Relaxed structures from a DFT study of Al(N(CH3)2)3 adsorbed on Al-terminated RuAl(100) precovered with 6.2 CO per nm²

They can include metastable forms and reference structures, such as a clean host or a free molecule. Learned potentials proposed many of the starting structures, and made any amorphous part.

A slab (Al73C16H18N3O10Ru54), relaxed in rev-vdW-DF2 with the first 72 atoms held:
174
Lattice="12.6974 0 0 0 12.6974 0 0 0 30" pbc="T T F"
Al 0 0 6
Al 4.233 0 6
Al 8.465 0 6
Al 2.116 2.116 6
Al 6.349 2.116 6
Al 10.581 2.116 6
Al 0 4.233 6
Al 4.233 4.233 6
Al 8.465 4.233 6
Al 2.116 6.349 6
Al 6.349 6.349 6
Al 10.581 6.349 6
Al 0 8.465 6
Al 4.233 8.465 6
Al 8.465 8.465 6
Al 2.116 10.581 6
Al 6.349 10.581 6
Al 10.581 10.581 6
Ru 2.116 0 7.496
Ru 6.349 0 7.496
Ru 10.581 0 7.496
Ru 0 2.116 7.496
Ru 4.233 2.116 7.496
Ru 8.465 2.116 7.496
Ru 2.116 4.233 7.496
Ru 6.349 4.233 7.496
Ru 10.581 4.233 7.496
Ru 0 6.349 7.496
Ru 4.233 6.349 7.496
Ru 8.465 6.349 7.496
Ru 2.116 8.465 7.496
Ru 6.349 8.465 7.496
Ru 10.581 8.465 7.496
Ru 0 10.581 7.496
Ru 4.233 10.581 7.496
Ru 8.465 10.581 7.496
Al 0 0 8.993
Al 4.233 0 8.993
Al 8.465 0 8.993
Al 2.116 2.116 8.993
Al 6.349 2.116 8.993
Al 10.581 2.116 8.993
Al 0 4.233 8.993
Al 4.233 4.233 8.993
Al 8.465 4.233 8.993
Al 2.116 6.349 8.993
Al 6.349 6.349 8.993
Al 10.581 6.349 8.993
Al 0 8.465 8.993
Al 4.233 8.465 8.993
Al 8.465 8.465 8.993
Al 2.116 10.581 8.993
Al 6.349 10.581 8.993
Al 10.581 10.581 8.993
Ru 2.116 0 10.489
Ru 6.349 0 10.489
Ru 10.581 0 10.489
Ru 0 2.116 10.489
Ru 4.233 2.116 10.489
Ru 8.465 2.116 10.489
Ru 2.116 4.233 10.489
Ru 6.349 4.233 10.489
Ru 10.581 4.233 10.489
Ru 0 6.349 10.489
Ru 4.233 6.349 10.489
Ru 8.465 6.349 10.489
Ru 2.116 8.465 10.489
Ru 6.349 8.465 10.489
Ru 10.581 8.465 10.489
Ru 0 10.581 10.489
Ru 4.233 10.581 10.489
Ru 8.465 10.581 10.489
Al 2.109 2.103 11.926
Al 12.68 12.685 11.948
Al 6.351 2.109 11.972
Al 10.558 2.114 11.973
Al 8.464 4.221 11.967
Al 4.259 4.269 11.953
Al 12.667 4.26 11.959
Al 6.335 6.338 11.968
Al 10.594 6.338 11.976
Al 2.114 6.378 11.993
Al 0.036 8.465 11.985
Al 4.199 8.485 11.999
Al 8.468 8.467 11.96
Al 2.138 10.548 11.967
Al 6.351 10.587 11.976
Al 10.589 10.585 11.952
Al 4.249 12.684 11.96
Al 8.465 12.694 11.971
Ru 4.231 2.137 13.446
Ru 2.112 4.196 13.434
Ru 2.11 0.024 13.474
Ru 8.439 2.081 13.521
Ru 12.672 2.108 13.452
Ru 0.01 6.408 13.527
Ru 4.216 6.404 13.52
Ru 8.467 6.356 13.47
Ru 6.336 8.449 13.524
Ru 10.608 8.472 13.536
Ru 0.01 10.555 13.458
Ru 4.261 10.576 13.506
Ru 8.479 10.585 13.471
Ru 10.596 12.679 13.53
Ru 6.354 4.244 13.55
Ru 10.565 4.228 13.553
Ru 6.312 12.673 13.623
Ru 2.119 8.392 13.901
Al 0.043 4.212 14.736
Al 4.18 4.227 14.745
Al 2.122 10.649 14.702
Al 0.088 0.004 14.821
Al 4.067 0.136 14.845
Al 2.088 2.149 14.8
Al 8.463 4.214 14.842
Al 8.492 8.45 14.818
Al 10.564 10.568 14.821
Al 10.545 2.029 14.889
Al 6.335 2.105 14.883
Al 2.112 6.095 14.908
Al 6.398 6.421 14.854
Al 10.537 6.417 14.853
Al 6.497 10.4 14.917
Al 8.437 12.682 14.924
Al 4.336 8.55 15.032
Al 12.605 8.583 15.042
C 5.921 12.116 15.582
C 10.946 4.336 15.777
C 5.971 4.365 15.79
C 10.765 12.386 15.845
O 6.277 5.544 16.441
O 10.641 5.511 16.432
O 11.975 12.647 16.428
O 5.067 12.668 16.412
C 5.739 3.124 16.574
C 11.164 3.09 16.556
Al 2.121 8.048 16.591
C 9.503 12.383 16.657
C 2.053 1.878 16.819
C 8.469 8.252 16.833
C 8.455 4.111 16.925
N 2.109 6.127 16.926
H 1.145 10.767 16.936
H 3.213 10.786 16.899
H 12.69 5.815 17.05
H 4.213 5.74 17.061
N 3.892 8.746 17.072
N 0.358 8.762 17.073
H 3.164 4.348 17.403
H 0.986 4.389 17.406
C 3.273 5.441 17.528
C 0.919 5.487 17.524
H 5.208 7.125 17.625
H 11.662 7.195 17.597
C 0.489 10.155 17.576
C 3.831 10.15 17.552
H 4.834 10.601 17.561
H 12.214 10.668 17.59
O 11.388 2.95 17.744
O 5.523 3.002 17.768
O 2.019 1.637 17.938
O 9.398 12.349 17.866
O 8.452 3.956 18.049
O 8.459 8.039 17.962
C 4.85 8.083 18.005
C 12.053 8.138 17.986
H 5.726 8.741 18.127
H 11.205 8.835 18.097
H 3.338 5.63 18.613
H 0.855 5.684 18.608
H 0.905 10.164 18.598
H 3.415 10.199 18.573
H 4.404 7.937 19.003
H 12.474 7.967 18.99

A slab (Al73C16H18N3O10Ru54), relaxed in rev-vdW-DF2 with the first 72 atoms held:
174
Lattice="12.6974 0 0 0 12.6974 0 0 0 30" pbc="T T F"
Al 0 0 6
Al 4.233 0 6
Al 8.465 0 6
Al 2.116 2.116 6
Al 6.349 2.116 6
Al 10.581 2.116 6
Al 0 4.233 6
Al 4.233 4.233 6
Al 8.465 4.233 6
Al 2.116 6.349 6
Al 6.349 6.349 6
Al 10.581 6.349 6
Al 0 8.465 6
Al 4.233 8.465 6
Al 8.465 8.465 6
Al 2.116 10.581 6
Al 6.349 10.581 6
Al 10.581 10.581 6
Ru 2.116 0 7.496
Ru 6.349 0 7.496
Ru 10.581 0 7.496
Ru 0 2.116 7.496
Ru 4.233 2.116 7.496
Ru 8.465 2.116 7.496
Ru 2.116 4.233 7.496
Ru 6.349 4.233 7.496
Ru 10.581 4.233 7.496
Ru 0 6.349 7.496
Ru 4.233 6.349 7.496
Ru 8.465 6.349 7.496
Ru 2.116 8.465 7.496
Ru 6.349 8.465 7.496
Ru 10.581 8.465 7.496
Ru 0 10.581 7.496
Ru 4.233 10.581 7.496
Ru 8.465 10.581 7.496
Al 0 0 8.993
Al 4.233 0 8.993
Al 8.465 0 8.993
Al 2.116 2.116 8.993
Al 6.349 2.116 8.993
Al 10.581 2.116 8.993
Al 0 4.233 8.993
Al 4.233 4.233 8.993
Al 8.465 4.233 8.993
Al 2.116 6.349 8.993
Al 6.349 6.349 8.993
Al 10.581 6.349 8.993
Al 0 8.465 8.993
Al 4.233 8.465 8.993
Al 8.465 8.465 8.993
Al 2.116 10.581 8.993
Al 6.349 10.581 8.993
Al 10.581 10.581 8.993
Ru 2.116 0 10.489
Ru 6.349 0 10.489
Ru 10.581 0 10.489
Ru 0 2.116 10.489
Ru 4.233 2.116 10.489
Ru 8.465 2.116 10.489
Ru 2.116 4.233 10.489
Ru 6.349 4.233 10.489
Ru 10.581 4.233 10.489
Ru 0 6.349 10.489
Ru 4.233 6.349 10.489
Ru 8.465 6.349 10.489
Ru 2.116 8.465 10.489
Ru 6.349 8.465 10.489
Ru 10.581 8.465 10.489
Ru 0 10.581 10.489
Ru 4.233 10.581 10.489
Ru 8.465 10.581 10.489
Al 2.112 2.091 11.93
Al 10.585 2.11 11.944
Al 12.689 4.251 11.941
Al 6.348 2.13 11.971
Al 8.442 4.237 11.951
Al 4.266 4.259 11.95
Al 2.103 6.379 12.011
Al 6.331 6.351 11.984
Al 10.6 6.364 11.958
Al 0.037 8.464 12.018
Al 4.199 8.479 12.017
Al 8.464 8.481 11.967
Al 2.125 10.55 11.983
Al 6.346 10.568 11.959
Al 10.583 10.571 11.963
Al 0.001 12.678 11.959
Al 4.231 12.681 11.956
Al 8.469 12.689 11.952
Ru 2.114 4.171 13.426
Ru 10.557 4.234 13.431
Ru 8.475 6.371 13.445
Ru 2.118 0.029 13.509
Ru 10.577 0.025 13.497
Ru 0 2.088 13.475
Ru 4.23 2.093 13.466
Ru 8.468 2.109 13.463
Ru 6.377 4.244 13.542
Ru 10.589 8.44 13.547
Ru 4.263 10.589 13.525
Ru 8.454 10.585 13.493
Ru 12.696 10.572 13.515
Ru 6.361 12.687 13.472
Ru 4.22 6.399 13.56
Ru 12.676 6.377 13.581
Ru 6.339 8.487 13.55
Ru 2.117 8.39 13.936
Al 4.234 4.203 14.684
Al 12.658 4.194 14.688
Al 10.558 10.603 14.746
Al 2.132 10.659 14.728
Al 4.257 0.011 14.843
Al 8.462 0.009 14.835
Al 12.684 0.002 14.843
Al 2.119 2.123 14.847
Al 10.58 2.142 14.822
Al 8.512 4.218 14.825
Al 8.466 8.465 14.845
Al 6.349 2.044 14.882
Al 2.106 6.06 14.885
Al 10.535 6.302 14.866
Al 6.367 6.423 14.865
Al 6.377 10.618 14.873
Al 12.575 8.531 15.045
Al 4.346 8.59 15.068
C 6.771 4.384 15.902
O 6.498 5.606 16.476
C 6.473 3.134 16.649
Al 2.108 7.999 16.555
C 4.642 0.301 16.809
C 12.476 0.252 16.827
C 8.435 0.402 16.826
C 2.169 2.014 16.85
C 10.606 2.589 16.781
C 10.068 5.803 16.755
C 6.715 10.728 16.843
N 2.129 6.055 16.908
C 8.449 8.349 16.858
H 0.051 5.609 17.018
H 4.258 5.79 16.982
H 0.96 10.733 16.959
H 3.01 10.686 17.032
N 0.347 8.686 17.109
N 3.837 8.703 17.128
H 3.304 4.315 17.234
H 1.128 4.253 17.391
C 3.345 5.403 17.442
C 0.99 5.341 17.516
H 12.006 10.479 17.542
H 5.276 7.17 17.621
C 0.337 10.081 17.584
H 11.89 6.991 17.715
C 3.577 10.037 17.72
O 6.205 3.05 17.838
O 9.762 5.563 17.846
O 4.849 0.464 17.93
O 10.617 2.787 17.918
H 4.512 10.557 17.948
O 12.379 0.378 17.973
O 8.412 0.594 17.959
O 2.208 1.922 18.002
O 8.422 8.257 18.006
O 6.895 10.808 17.985
C 4.774 8.029 18.075
C 12.136 7.992 18.054
H 11.192 8.558 18.133
H 5.554 8.74 18.381
H 3.423 5.513 18.537
H 0.904 5.542 18.598
H 0.688 10.155 18.629
H 3.007 9.952 18.663
H 4.255 7.697 18.99
H 12.577 7.931 19.065

A slab (Al73C16H18N3O10Ru54), relaxed in rev-vdW-DF2 with the first 72 atoms held:
174
Lattice="12.6974 0 0 0 12.6974 0 0 0 30" pbc="T T F"
Al 0 0 6
Al 4.233 0 6
Al 8.465 0 6
Al 2.116 2.116 6
Al 6.349 2.116 6
Al 10.581 2.116 6
Al 0 4.233 6
Al 4.233 4.233 6
Al 8.465 4.233 6
Al 2.116 6.349 6
Al 6.349 6.349 6
Al 10.581 6.349 6
Al 0 8.465 6
Al 4.233 8.465 6
Al 8.465 8.465 6
Al 2.116 10.581 6
Al 6.349 10.581 6
Al 10.581 10.581 6
Ru 2.116 0 7.496
Ru 6.349 0 7.496
Ru 10.581 0 7.496
Ru 0 2.116 7.496
Ru 4.233 2.116 7.496
Ru 8.465 2.116 7.496
Ru 2.116 4.233 7.496
Ru 6.349 4.233 7.496
Ru 10.581 4.233 7.496
Ru 0 6.349 7.496
Ru 4.233 6.349 7.496
Ru 8.465 6.349 7.496
Ru 2.116 8.465 7.496
Ru 6.349 8.465 7.496
Ru 10.581 8.465 7.496
Ru 0 10.581 7.496
Ru 4.233 10.581 7.496
Ru 8.465 10.581 7.496
Al 0 0 8.993
Al 4.233 0 8.993
Al 8.465 0 8.993
Al 2.116 2.116 8.993
Al 6.349 2.116 8.993
Al 10.581 2.116 8.993
Al 0 4.233 8.993
Al 4.233 4.233 8.993
Al 8.465 4.233 8.993
Al 2.116 6.349 8.993
Al 6.349 6.349 8.993
Al 10.581 6.349 8.993
Al 0 8.465 8.993
Al 4.233 8.465 8.993
Al 8.465 8.465 8.993
Al 2.116 10.581 8.993
Al 6.349 10.581 8.993
Al 10.581 10.581 8.993
Ru 2.116 0 10.489
Ru 6.349 0 10.489
Ru 10.581 0 10.489
Ru 0 2.116 10.489
Ru 4.233 2.116 10.489
Ru 8.465 2.116 10.489
Ru 2.116 4.233 10.489
Ru 6.349 4.233 10.489
Ru 10.581 4.233 10.489
Ru 0 6.349 10.489
Ru 4.233 6.349 10.489
Ru 8.465 6.349 10.489
Ru 2.116 8.465 10.489
Ru 6.349 8.465 10.489
Ru 10.581 8.465 10.489
Ru 0 10.581 10.489
Ru 4.233 10.581 10.489
Ru 8.465 10.581 10.489
Al 2.123 2.098 11.931
Al 10.586 10.566 11.943
Al 0.002 12.683 11.938
Al 8.446 0.004 11.966
Al 6.364 2.117 11.974
Al 10.574 2.136 11.963
Al 8.466 4.236 11.972
Al 4.261 4.259 11.962
Al 12.667 4.26 11.962
Al 6.338 6.341 11.982
Al 10.593 6.335 11.979
Al 2.116 6.373 11.996
Al 0.032 8.474 12
Al 4.201 8.462 11.988
Al 8.463 8.471 11.966
Al 2.111 10.55 11.962
Al 6.349 10.585 11.959
Al 4.239 12.684 11.959
Ru -0.001 2.098 13.447
Ru 2.112 4.184 13.439
Ru 2.087 0.023 13.497
Ru 4.251 2.104 13.454
Ru 8.476 2.102 13.516
Ru 0.012 6.397 13.529
Ru 4.221 6.406 13.529
Ru 8.467 6.369 13.487
Ru 6.333 8.476 13.548
Ru 10.594 8.468 13.537
Ru 0.003 10.575 13.497
Ru 4.229 10.554 13.459
Ru 8.465 10.593 13.479
Ru 6.335 12.684 13.536
Ru 10.593 12.695 13.454
Ru 6.361 4.234 13.562
Ru 10.573 4.223 13.567
Ru 2.113 8.385 13.914
Al 0.043 4.2 14.75
Al 4.182 4.204 14.738
Al 2.129 10.647 14.71
Al 10.576 10.613 14.742
Al 4.134 0.002 14.823
Al 12.669 0.002 14.822
Al 2.118 2.126 14.815
Al 8.467 8.483 14.834
Al 6.372 10.575 14.823
Al 8.55 0.013 14.902
Al 6.384 2.026 14.899
Al 10.595 2.032 14.895
Al 8.468 4.221 14.857
Al 2.116 6.082 14.911
Al 6.394 6.424 14.86
Al 10.538 6.415 14.86
Al 4.33 8.58 15.046
Al 12.588 8.554 15.031
C 5.977 4.341 15.778
C 10.945 4.325 15.793
C 6.178 12.402 15.833
O 6.273 5.516 16.436
O 10.65 5.52 16.436
O 4.963 12.639 16.423
C 5.773 3.091 16.561
C 11.11 3.106 16.616
Al 2.106 8.037 16.584
C 7.445 12.41 16.628
C 12.41 0.386 16.797
C 2.397 1.924 16.815
C 8.455 4.167 16.942
N 2.114 6.117 16.93
C 8.451 8.302 16.85
H 3.083 10.765 16.937
H 4.233 5.822 17.049
H 1.038 10.751 16.971
H 0.013 5.709 17.065
N 0.325 8.726 17.075
N 3.865 8.759 17.082
H 1.076 4.329 17.407
H 3.253 4.389 17.405
C 0.957 5.422 17.532
C 3.311 5.486 17.526
H 12.068 10.566 17.542
H 11.7 7.095 17.584
H 5.257 7.194 17.613
C 0.378 10.115 17.577
C 3.732 10.151 17.583
H 4.704 10.664 17.603
O 5.559 2.961 17.753
O 11.254 3.047 17.827
O 7.574 12.368 17.838
O 12.316 0.557 17.93
O 2.584 1.719 17.928
C 12.052 8.047 17.983
C 4.86 8.134 18.002
O 8.438 8.091 17.98
O 8.443 4.041 18.069
H 11.172 8.701 18.104
H 5.705 8.832 18.125
H 0.889 5.613 18.616
H 3.375 5.681 18.61
H 0.73 10.149 18.623
H 3.308 10.162 18.603
H 12.484 7.885 18.984
H 4.43 7.957 19.002

A slab (Al73C16H18N3O10Ru54), relaxed in rev-vdW-DF2 with the first 72 atoms held:
174
Lattice="12.6974 0 0 0 12.6974 0 0 0 30" pbc="T T F"
Al 0 0 6
Al 4.233 0 6
Al 8.465 0 6
Al 2.116 2.116 6
Al 6.349 2.116 6
Al 10.581 2.116 6
Al 0 4.233 6
Al 4.233 4.233 6
Al 8.465 4.233 6
Al 2.116 6.349 6
Al 6.349 6.349 6
Al 10.581 6.349 6
Al 0 8.465 6
Al 4.233 8.465 6
Al 8.465 8.465 6
Al 2.116 10.581 6
Al 6.349 10.581 6
Al 10.581 10.581 6
Ru 2.116 0 7.496
Ru 6.349 0 7.496
Ru 10.581 0 7.496
Ru 0 2.116 7.496
Ru 4.233 2.116 7.496
Ru 8.465 2.116 7.496
Ru 2.116 4.233 7.496
Ru 6.349 4.233 7.496
Ru 10.581 4.233 7.496
Ru 0 6.349 7.496
Ru 4.233 6.349 7.496
Ru 8.465 6.349 7.496
Ru 2.116 8.465 7.496
Ru 6.349 8.465 7.496
Ru 10.581 8.465 7.496
Ru 0 10.581 7.496
Ru 4.233 10.581 7.496
Ru 8.465 10.581 7.496
Al 0 0 8.993
Al 4.233 0 8.993
Al 8.465 0 8.993
Al 2.116 2.116 8.993
Al 6.349 2.116 8.993
Al 10.581 2.116 8.993
Al 0 4.233 8.993
Al 4.233 4.233 8.993
Al 8.465 4.233 8.993
Al 2.116 6.349 8.993
Al 6.349 6.349 8.993
Al 10.581 6.349 8.993
Al 0 8.465 8.993
Al 4.233 8.465 8.993
Al 8.465 8.465 8.993
Al 2.116 10.581 8.993
Al 6.349 10.581 8.993
Al 10.581 10.581 8.993
Ru 2.116 0 10.489
Ru 6.349 0 10.489
Ru 10.581 0 10.489
Ru 0 2.116 10.489
Ru 4.233 2.116 10.489
Ru 8.465 2.116 10.489
Ru 2.116 4.233 10.489
Ru 6.349 4.233 10.489
Ru 10.581 4.233 10.489
Ru 0 6.349 10.489
Ru 4.233 6.349 10.489
Ru 8.465 6.349 10.489
Ru 2.116 8.465 10.489
Ru 6.349 8.465 10.489
Ru 10.581 8.465 10.489
Ru 0 10.581 10.489
Ru 4.233 10.581 10.489
Ru 8.465 10.581 10.489
Al 2.109 2.103 11.926
Al 12.68 12.685 11.949
Al 6.351 2.109 11.972
Al 10.558 2.114 11.973
Al 8.464 4.221 11.967
Al 4.259 4.269 11.953
Al 12.667 4.26 11.959
Al 6.335 6.338 11.968
Al 10.594 6.338 11.976
Al 2.115 6.378 11.993
Al 0.035 8.464 11.985
Al 4.199 8.485 11.999
Al 8.467 8.467 11.96
Al 2.138 10.548 11.967
Al 6.351 10.587 11.976
Al 10.589 10.585 11.953
Al 4.249 12.685 11.96
Al 8.465 12.694 11.971
Ru 4.232 2.137 13.446
Ru 2.113 4.196 13.434
Ru 2.111 0.023 13.474
Ru 8.439 2.08 13.521
Ru 12.672 2.108 13.452
Ru 0.011 6.407 13.526
Ru 4.217 6.405 13.52
Ru 8.467 6.356 13.47
Ru 6.335 8.45 13.524
Ru 10.607 8.472 13.536
Ru 0.009 10.554 13.459
Ru 4.261 10.577 13.505
Ru 8.479 10.585 13.471
Ru 10.596 12.679 13.53
Ru 6.354 4.245 13.55
Ru 10.566 4.227 13.553
Ru 6.312 12.673 13.624
Ru 2.118 8.392 13.901
Al 0.044 4.212 14.735
Al 4.181 4.228 14.746
Al 2.122 10.649 14.702
Al 0.088 0.004 14.82
Al 4.067 0.136 14.845
Al 2.088 2.149 14.8
Al 8.462 4.214 14.842
Al 8.492 8.45 14.818
Al 10.564 10.567 14.822
Al 10.545 2.029 14.888
Al 6.335 2.105 14.883
Al 2.113 6.095 14.908
Al 6.398 6.421 14.854
Al 10.537 6.416 14.852
Al 6.496 10.4 14.917
Al 8.438 12.682 14.924
Al 4.333 8.554 15.032
Al 12.601 8.578 15.042
C 5.921 12.116 15.582
C 10.947 4.334 15.775
C 5.972 4.366 15.791
C 10.766 12.386 15.845
O 6.28 5.545 16.442
O 10.644 5.509 16.431
O 11.976 12.647 16.429
O 5.067 12.668 16.412
C 5.742 3.125 16.575
C 11.166 3.088 16.554
Al 2.117 8.047 16.591
C 9.504 12.383 16.657
C 2.061 1.874 16.819
C 8.47 8.248 16.832
C 8.456 4.112 16.925
N 2.114 6.126 16.926
H 1.096 10.772 16.936
H 3.165 10.781 16.902
H 0.003 5.777 17.051
H 4.224 5.776 17.059
N 0.351 8.753 17.074
N 3.885 8.754 17.071
H 1.023 4.367 17.401
H 3.201 4.366 17.404
C 0.935 5.463 17.523
C 3.289 5.461 17.527
H 5.23 7.155 17.625
H 11.684 7.161 17.596
C 0.455 10.147 17.577
C 3.799 10.157 17.553
H 4.792 10.628 17.559
H 12.169 10.638 17.594
O 11.391 2.949 17.743
O 5.526 3.002 17.768
O 2.034 1.631 17.937
O 9.399 12.35 17.867
O 8.454 3.958 18.049
O 8.458 8.032 17.961
C 4.858 8.11 18.002
C 12.061 8.107 17.989
H 5.724 8.783 18.117
H 11.203 8.788 18.108
H 0.869 5.655 18.608
H 3.352 5.653 18.612
H 0.872 10.164 18.599
H 3.383 10.197 18.574
H 12.491 7.938 18.99
H 4.42 7.96 19.003

A slab (Al73C16H18N3O10Ru54), relaxed in rev-vdW-DF2 with the first 72 atoms held:
174
Lattice="12.6974 0 0 0 12.6974 0 0 0 30" pbc="T T F"
Al 0 0 6
Al 4.233 0 6
Al 8.465 0 6
Al 2.116 2.116 6
Al 6.349 2.116 6
Al 10.581 2.116 6
Al 0 4.233 6
Al 4.233 4.233 6
Al 8.465 4.233 6
Al 2.116 6.349 6
Al 6.349 6.349 6
Al 10.581 6.349 6
Al 0 8.465 6
Al 4.233 8.465 6
Al 8.465 8.465 6
Al 2.116 10.581 6
Al 6.349 10.581 6
Al 10.581 10.581 6
Ru 2.116 0 7.496
Ru 6.349 0 7.496
Ru 10.581 0 7.496
Ru 0 2.116 7.496
Ru 4.233 2.116 7.496
Ru 8.465 2.116 7.496
Ru 2.116 4.233 7.496
Ru 6.349 4.233 7.496
Ru 10.581 4.233 7.496
Ru 0 6.349 7.496
Ru 4.233 6.349 7.496
Ru 8.465 6.349 7.496
Ru 2.116 8.465 7.496
Ru 6.349 8.465 7.496
Ru 10.581 8.465 7.496
Ru 0 10.581 7.496
Ru 4.233 10.581 7.496
Ru 8.465 10.581 7.496
Al 0 0 8.993
Al 4.233 0 8.993
Al 8.465 0 8.993
Al 2.116 2.116 8.993
Al 6.349 2.116 8.993
Al 10.581 2.116 8.993
Al 0 4.233 8.993
Al 4.233 4.233 8.993
Al 8.465 4.233 8.993
Al 2.116 6.349 8.993
Al 6.349 6.349 8.993
Al 10.581 6.349 8.993
Al 0 8.465 8.993
Al 4.233 8.465 8.993
Al 8.465 8.465 8.993
Al 2.116 10.581 8.993
Al 6.349 10.581 8.993
Al 10.581 10.581 8.993
Ru 2.116 0 10.489
Ru 6.349 0 10.489
Ru 10.581 0 10.489
Ru 0 2.116 10.489
Ru 4.233 2.116 10.489
Ru 8.465 2.116 10.489
Ru 2.116 4.233 10.489
Ru 6.349 4.233 10.489
Ru 10.581 4.233 10.489
Ru 0 6.349 10.489
Ru 4.233 6.349 10.489
Ru 8.465 6.349 10.489
Ru 2.116 8.465 10.489
Ru 6.349 8.465 10.489
Ru 10.581 8.465 10.489
Ru 0 10.581 10.489
Ru 4.233 10.581 10.489
Ru 8.465 10.581 10.489
Al 0.004 -0.001 11.955
Al 4.227 0 11.958
Al 8.483 0.003 11.957
Al 2.102 2.122 11.956
Al 6.358 2.124 11.978
Al 10.565 2.12 11.979
Al 4.241 4.249 11.96
Al 8.464 4.233 11.973
Al 12.696 4.231 11.955
Al 2.122 6.343 11.964
Al 6.352 6.344 11.977
Al 10.578 6.346 11.968
Al 4.242 8.469 11.962
Al 8.462 8.461 11.968
Al 12.689 8.467 11.951
Al 2.118 10.58 11.962
Al 6.353 10.56 11.958
Al 10.572 10.582 11.972
Ru 6.352 12.682 13.42
Ru 10.578 0 13.517
Ru 0.002 2.117 13.482
Ru 4.21 2.128 13.451
Ru 6.363 4.199 13.538
Ru 10.563 4.23 13.53
Ru 4.213 6.35 13.524
Ru 8.488 6.345 13.526
Ru 0.008 6.35 13.473
Ru 2.117 8.469 13.506
Ru 6.365 8.482 13.523
Ru 10.561 8.469 13.518
Ru 0.003 10.581 13.499
Ru 4.231 10.607 13.517
Ru 8.461 10.565 13.549
Ru 2.146 12.695 13.508
Ru 8.45 2.132 13.566
Ru 2.131 4.232 13.556
Al 0.016 0.005 14.752
Al 2.114 2.101 14.847
Al 4.262 4.224 14.816
Al 12.689 4.234 14.756
Al 6.356 6.341 14.762
Al 4.24 8.483 14.762
Al 12.687 8.46 14.755
Al 2.112 10.582 14.846
Al 8.436 12.696 14.764
Al 4.284 0.037 14.903
Al 10.585 2.108 14.864
Al 8.45 4.246 14.9
Al 2.1 6.359 14.865
Al 10.606 6.353 14.859
Al 8.463 8.448 14.887
Al 6.337 10.612 14.867
Al 10.591 10.584 14.861
Al 6.275 2.041 14.959
C 5.177 1.044 16.465
C 1.96 1.661 16.816
C 11.104 2.1 16.817
H 4.628 4.59 16.839
C 10.965 6.492 16.84
C 1.773 6.564 16.849
C 8.723 4.246 16.904
C 8.374 8.361 16.903
C 10.742 10.604 16.883
C 2.171 10.721 16.868
C 6.035 10.79 16.866
H 7.873 1.519 17.621
O 5.019 1.067 17.705
H 3.63 3.352 17.699
O 1.895 1.363 17.926
O 11.416 2.148 17.927
C 4.334 4.175 17.881
O 8.993 4.238 18.023
O 11.129 6.568 17.98
O 1.567 6.703 17.975
O 10.815 10.59 18.032
O 2.233 10.843 18.01
O 5.845 10.868 17.999
O 8.341 8.326 18.054
H 3.773 5.02 18.33
H 8.184 12.598 18.324
H 6.581 5.567 18.373
C 8.128 0.994 18.558
N 5.463 3.772 18.632
H 9.151 1.303 18.847
Al 5.549 2.026 19.235
C 6.199 4.897 19.174
N 7.169 1.286 19.594
H 7.063 4.55 19.755
H 5.567 5.526 19.835
H 4.586 12.283 20.346
N 4.242 1.663 20.447
H 2.871 0.041 20.526
H 2.299 2.472 20.75
H 3.638 3.657 20.731
C 3.906 0.307 20.825
H 7.609 12.264 20.775
C 7.523 0.672 20.857
C 3.359 2.639 21.04
H 8.5 1.042 21.23
H 6.763 0.897 21.619
H 3.971 0.155 21.923
H 3.39 2.605 22.149
